Simulation summary

1. C impurity in a Σ13 [001](510) symmetric tilt boundary of BCC W, solute in interstitial positions, 3.91 per nm² of boundary area: PBEsol + Landauer transport (remark: the same calculation in r2SCAN missed its lab check on pure metals' clean boundaries; may not be converged) solute-induced increase in specific grain boundary resistance 0.566 fΩ m², AR 1.32 fΩ m², ⟨R⟩, average electron reflection probability 55.9 %, Landauer conductance per unit area 0.4231 ×10¹⁵ S/m²
2. polar orthorhombic (Pca21) HfO2 with Y on 3.12% of the cation sites and P on 3.12% of the cation sites, stress-free, one quasi-random Hf30YPO64 cell: LDA direction-averaged clamped-strain static permittivity 21.4, static k value along the long a-axis at fixed strain 19.0, low-frequency dielectric constant along [010], clamped cell 23.1, static dielectric constant parallel to the polarization axis c at constant strain 22.2
3. O dangling bond with two Al back bonds close to the interface of amorphous Al2O3 on monolayer MoS2, 1.7 Å into the amorphous Al2O3 from interface 1, total charge 0, reaction: O-H + H′2 → O-H′ + HH′: r2SCAN+rVV10 (remark: one path at one site in one model; an end point may not be fully relaxed; more than one step, with one saddle converged; not checked against measurements) reverse barrier 1.15 eV
4. molecule of O2 occupying an interstice in an amorphous oxide of In and Ga in the atomic ratio 1:5, void-adjacent site where it sits as triplet O2 in charge state 0, neither O bonded to a metal: HSE06 (relaxed in HSE06) (remark: a learned potential made the glass; not checked against measurements, and a related check on crystals missed; one site in one model) (0/2-) thermodynamic transition level below the conduction band edge 0.95 eV, (0/-) thermodynamic transition level below the conduction band edge 1.22 eV, (-/2-) thermodynamic transition level below the conduction band edge 0.69 eV
5. third transition state in the aqueous oxidation of the Si-Si bond of SiHF2-SiH3 (a cluster model of silicon) by ClO⁻, 3 further explicit waters, etchant at 1 mol/L, multistep oxidation; at this point: Si-O forms, Si-Si breaks and O-Cl breaks: ωB97M-V/SMD//B3LYP-D4 Wiberg bond order between the central Si and the leaving Si 0.70, net atomic charge of the silicon centre from intrinsic atomic orbitals 1.40 e, leaving Si atom charge (IAO) 0.33 e
6. β-Si3N4(0001) with 6.0 NH2 and 6.0 NH per nm², band of the bend of NH bonded to two Si (the higher in wavenumber of 2 such; one mode per cell) at the reacting site after the step Ru(chd)(CO)3 → Ru(chd)(CO)2* + CO (chd = 1,3-cyclohexadiene), 1.5 nm² cell: PBEsol (remark: not checked against measurements; the product may have lower forms) IR intensity per cell with the field normal to the surface 8.1 km/mol
7. bare TiN(100) surface, one impact of a neutral 35 eV Ar atom, incident normally, aim point 0.1 Å from the uppermost atom, N, path passing top-level N at 0.10 Å and Ti 2.2 Å below the top at 0.10 Å, slab at 0 K, at the instant the projectile feels the largest force: r2SCAN (remark: not checked against measurements; one trajectory, not a mean) potential energy relative to the slab at rest and the projectile at infinity 17.77 eV
8. cation–anion co-doped tetragonal ZrO2 (P42/nmc) with V on 3.12% of cation sites and N on 1.56% of anion sites, zero stress, one Zr31VO63N special quasirandom structure (SQS): HSE06 on r2SCAN+rVV10 geometries (remark: not checked against measurements) energy of the highest filled state with respect to the polar Pca2_1 phase's, with the anions as the alignment reference 0.08 eV, conduction band minimum relative to that of the polar Pca21 phase (aligned at the anions) 0.41 eV
9. Al diffusion along the Σ5 (001) twist grain boundary in fcc Cu: r2SCAN (remark: this method missed its lab check) energy penalty for substitutional occupancy by Al relative to its most stable state there 0.00 eV, substitutional aluminum–copper vacancy pair energy relative to the most stable aluminum state there 0.54 eV
10. α-cristobalite SiO2(101) slab with 4.9 Si-bound CH3 per nm² of surface, Ru atom (in O4Ru; bonded to 4 O) of reacted RuO4 (turned into CH3O4Ru (with CH3 from the slab, on Si)), surface coverage 0.61 nm⁻²: PBEsol ΔSCF on r2SCAN+rVV10 geometries (remark: not checked against measurements; other products may be lower; less sure, as electrons probably drifted into a level that the hole pulls down; less sure for a transition metal in a compound) Ru 3d5/2 binding energy shift relative to Ru bonded to 4 O in gas-phase RuO4 -4.44 eV
11. aluminum nitride, S on the N site next to an Al vacancy, charge -1, spin 1/2, about C1 symmetry, nucleus: Al with 3 N at 1.86 to 1.88 Å and 1 S at 2.23 Å, 5.16 Å from the atom with the most spin: HSE06 (remark: rough, as it's sensitive to the k-mesh; the isotropic part lacks core polarization) a_iso(²⁷Al) 3.14 MHz, ²⁷Al anisotropic hyperfine constant b (A∥ = a + 2b) 1.53 MHz
12. ceria (CeO2) (Fm-3m), Sr on Ce's site: HSE06 (remark: r2SCAN misplaces the host's 4f levels; the host's gap may be too narrow) (2+/0) thermodynamic transition level above the valence band edge 1.08 eV, (2+/0) thermodynamic transition level below the conduction band edge 2.55 eV, (0/2-) thermodynamic transition level above the valence band edge 1.29 eV, (0/2-) thermodynamic transition level below the conduction band edge 2.34 eV